Computed values

1. Hf2ZrWNi2Si6 [Cm]: MS0 (remark: doubtful: the average over energy may be far from the value at the Fermi level itself, and can even change the other way) average DOS within approximately ±0.4 eV of the Fermi level 0.518 states/eV per atom
2. Hf2S3Te [P3m1]: RPA@r2SCAN heat of formation -1.57 eV/atom
3. Co4Pd3Pt2 [C2/m]: EAM (force field) K0 227 GPa
4. Fe2MnPt [Fm-3m]: PBEsol heat of formation 0.07 eV/atom
5. Cs2UO2Cl4 [C2/m], (010)-plane biaxial strain: +4.5%: M05 calculated energy band gap 5.07 eV
6. Mn6ZnSn [P-6m2]: HSE06 (remark: not the ground state) magnetic moment per atom 2.59 μB per atom
7. Sc3Zr3MnSb2 [P-62m], at 3 GPa: PBEsol+DMFT largest screened d-shell local moment in the paramagnetic phase 0.541 μ_B, maximum instantaneous local moment of a d shell 2.032 μ_B, ratio of the quasiparticle effective mass to the band mass 1.108
8. C8H18N2Se4 [C2/m]: ωB97X calculated minimum direct band gap 6.880 eV